DFT results

Q: What does DFT (PBEsol) give for La2Y2Hf3 in Amm2, #38?
A: The formation energy is 0.15 eV per atom.

Q: What does hybrid DFT (HSE06) give for ZrNbGa in P4/nmm, #129 (remark: doubtful: it includes the strain energy of another functional's geometry)?
A: The formation energy is -0.51 eV per atom.

Task: estimate the SevenNet-l3i5 (machine-learned potential) result for Sn2MnTe4 in C2/m, #12 (remark: doubtful: it relaxed to a cell whose proportions differ from the given one's by over 8%).
Answer: formation energy -0.15 eV per atom

Task: estimate the hybrid DFT (HSE06) result for InGaAlP3 in Cc, #9.
Answer: formation energy -0.52 eV per atom

Task: estimate the DFT (PBEsol) result for LaTeSe2O in P4/nmm.
Answer: formation energy -1.63 eV per atom

Q: What does hybrid DFT (HSE06) give for Ga6PNAs3Sb in Pm (remark: doubtful: it includes the strain energy of another functional's geometry)?
A: The formation energy is -0.29 eV per atom.

Q: What does vdW-DF-cx give for IrAsSe in P213, #198 (remark: doubtful: it includes the strain energy of another functional's geometry)?
A: The formation energy is -0.53 eV per atom.

Task: estimate the r2SCAN+SOC result for Pt3Au in Pmmm.
Answer: formation energy 0.05 eV per atom

Task: estimate the TM result for SnGeO4 in I41md, #109 (remark: doubtful: it includes the strain energy of another functional's geometry).
Answer: formation energy -1.79 eV per atom

Task: estimate the DFT (r2SCAN) result for Ti2Co5Cu in I4/mmm, #139 (remark: doubtful).
Answer: formation energy -0.16 eV per atom

Q: What does MACE-MPA-0 (machine-learned potential) give for Ag2Mn2TiSe6 in P-31m, #162?
A: The formation energy is -0.50 eV per atom.

Q: What does SCAN give for a sheet of HfSnS4 in P21/m (1 layer) (remark: doubtful: it includes the strain energy of another functional's geometry)?
A: The formation energy is -1.09 eV per atom.

Q: What does PET-OMat-S (machine-learned potential) give for Sc3Cu2Al in P4/mmm, #123?
A: The formation energy is -0.34 eV per atom.

Q: What does vdW-DF3-opt1 give for In3Ga3PSb5 in Cm, #8 (remark: doubtful: it includes the strain energy of another functional's geometry)?
A: The formation energy is -0.11 eV per atom.

Task: estimate the vdW-DF2 result for La5CS4 in I4/m (remark: doubtful: it includes the strain energy of another functional's geometry).
Answer: formation energy -1.92 eV per atom

Q: What does r2SCAN+rVV10 give for Sc4PdNi3 in R-3m, #166 (remark: doubtful: it includes the strain energy of another functional's geometry)?
A: The formation energy is -0.58 eV per atom.